When KCeCuTe4 in P4/nmm is calculated with r2SCAN+rVV10, the density of electronic states at ε_F is 0.33 per eV per atom. We ran r²SCAN on Mg3In3Sn in P63/m and found that its density of electronic states at ε_F is 0.45 per eV per atom. We ran r²SCAN on Sn₂Y₂Sr in P4/mbm and found that its density of electronic states at ε_F is 0.56 per eV per atom. When Al₃Ni₁₂Ge in P4/mmm is calculated with r²SCAN, the density of electronic states at ε_F is 0.59 per eV per atom. We ran r²SCAN on Pt₁₂PdCo₃ in P4/mmm and found that its density of electronic states at ε_F is 0.87 per eV per atom. We ran r²SCAN on InSr₂LiGe₂ in Pnma and found that its density of electronic states at ε_F is 0.009 per eV per atom. When IrTi₂S₆ in C2/m is calculated with r2SCAN+rVV10, the density of electronic states at ε_F is 0.26 per eV per atom. We ran r²SCAN on In₄ZnSc₅ in P4/mmm and found that its density of electronic states at ε_F is 0.50 per eV per atom. When Au₂Te₃Se in P1̄ is calculated with r2SCAN+rVV10, the density of electronic states at ε_F is 0.44 per eV per atom. When Pd₃La₂Ge₃ in Pmmn is calculated with r²SCAN, the density of electronic states at ε_F is 0.54 per eV per atom. When SnZn₈Mg₃ in P3m1 is calculated with r²SCAN, the density of electronic states at ε_F is 0.24 per eV per atom. We ran r²SCAN on CrInCoS₃ in P2₁/m and found that its density of electronic states at ε_F is 0.14 per eV per atom.